Simulation summary

a slab model of the orthorhombic Pca21 Hf₀.₅Zr₀.₅O₂ (001) surface (free-standing, 12 cation layers) (c-axis polarization, alternating hafnium and zirconium planes, uptake of 1 OH⁻ per 26 Å² on the positive face and as many H⁺ on the negative face) was studied in LDA on r²SCAN+rVV10 geometries (remark: not checked against measurements), where its γ_surf (mean of both faces, relative to the crystal and free H2O at 0 K) equals 1.30 J m-2, its E_form from bulk monoclinic P21/c and free molecular H₂O at 0 K equals 223.2 meV per cation and its parent-crystal ΔE vs. bulk monoclinic (P21/c) equals 43.9 meV per cation.
a freestanding ZrO₂ membrane with (101) faces and 3 cation layers, derived from the tetragonal P42/nmc polymorph (Miller indices referred to a 3.6 × 3.6 × 5.2 Å cell, 4 H₂O adsorbed per 45 Å² surface cell on each side) was studied in PBEsol on r²SCAN+rVV10 geometries (remark: the same calculation in r2SCAN+rVV10 missed its lab check), where its γ_surf (mean of both faces, relative to the crystal and free H2O at 0 K) equals -0.34 J m-2 and its reaction energy per H₂O taken up by the bare film (negative if exothermic) equals -1.083 eV.
a free-standing HfO₂ slab (parent phase: monoclinic P21/c, orientation: (100), cation layers: 6) (O-to-N exchange at 3:2, 1× per face per 27 Å² cell) was studied in HSE06 on r²SCAN+rVV10 geometries (remark: not checked against measurements), where its γ_surf (mean of both faces, relative to the crystal and free NH3 and H2O at 0 K) equals 4.54 J m-2, its energy measured from bulk monoclinic (P21/c) and reservoirs of free NH₃ and H₂O at 0 K equals 1283.9 meV per cation, its energy of the substituted film plus released H₂O minus that of the bare film plus consumed NH₃, per 3 O replaced by 2 N equals 4.610 eV, its magnitude of the vacuum potential step across the slab equals 0.12 eV and its change in ionization potential relative to the bare film (from the bulk VBM, averaged over both surfaces) equals -2.05 eV.
Within rev-vdW-DF2, the (112) surface of Al3Ti (I4/mmm) (axes: 3.8 × 3.8 × 8.6 Å) (remark: not checked against measurements) is found to have a γ_surf of 1.67 J m-2.